monoclinic Ge2SeSn2Te3 [Cm], uniaxial [001] strain of +1.5%
functional: HSE06@PBE
calculated bandgap energy: 0.38 eV

Ba3WS6 [Fm-3m]
functional: HSE06@PBE
calculated bandgap energy: 0.97 eV